Compound & Space group & Case & Method & Minimum Zr–Zr nearest-neighbor distance [angstrom] & Shortest Zr–Cu distance [angstrom] & Minimum Cu–Cu nearest-neighbor distance [angstrom] \\
\hline
Cu & No. 225 & randomly distributed substitutional Zr on Cu sites, 2.9 defects per 100 lattice sites & PBEsol & 2.82 & 2.52 & 2.41 \\